| compound | space group | method | calculated energy gap [eV] |
|---|---|---|---|
| Hg₂CdSeS₂ | #8 | G0W0 with spin-orbit coupling | 0.50 |